Calculations on the reaction O-H* + SiH3(NEt2) → O-SiH3* + HNEt2 (first ligand exchange) on amorphous SiO2 with 4.1 OH per nm² (1.45 nm² cell) with rev-vdW-DF2//r2SCAN+rVV10 (remark: r2SCAN+rVV10 missed its lab check on barriers; one patch of a glass that a learned potential made) yield an activation barrier relative to an intermediate of 0.37 eV, a transition-state energy relative to the separated reactants of -0.78 eV, a reverse barrier from the adsorbed products of 0.36 eV and a maximum uphill energy along the full pathway through desorption, from any state to any later one of 0.51 eV.
With RPBE//r2SCAN+rVV10, we obtain for the reaction SiH4(g) + Cl* → SiH3* + HCl(g) (exchange with a surface group; the two bonds swap partners) at a surface Si atom on Cl/Si(110) (in-plane supercell area 1.25 nm²) (remark: not checked against measurements; includes the strain of a crowded layer) a transition-state energy relative to the adsorbed state of 4.25 eV, a transition-state energy relative to the separated reactants of 4.33 eV, a reverse barrier from the adsorbed products of 3.47 eV and a maximum uphill energy along the full pathway through desorption, from any state to any later one of 4.33 eV.
Calculations on the reaction GeH4(g) → GeH3* + H* (dissociative adsorption) at the two atoms of one dimer (bare Si and bare Si) on clean Si(001)-(2×1) with one Ge substituted at the closest like top-layer site that is not bonded to the reaction site (in-plane supercell area 2.36 nm²) with rev-vdW-DF2//r2SCAN+rVV10 (remark: r2SCAN+rVV10 missed its lab check on barriers) yield a transition-state energy relative to the adsorbed state of 0.44 eV, a transition-state energy relative to the separated reactants of -0.03 eV, an energy barrier of the reverse step of 2.12 eV and an energetic span of the reaction path (largest rise from any state to a later one) of 0.44 eV.
Calculations on the reaction aniline → NHPh* + H* (by N-H scission, opening one of the surface's Si-N bonds) on β-Si₃N₄(0001) with surface group densities of 6.0 nm⁻² (OH) and 6.0 nm⁻² (NH) (in-plane cell area 1.50 nm²) with rev-vdW-DF2//r2SCAN+rVV10 (remark: r2SCAN+rVV10 missed its lab check on barriers; the slab has a lower form) yield a ΔE‡ (from the adsorbed state) of 2.73 eV and a transition-state energy relative to the separated reactants of 2.04 eV.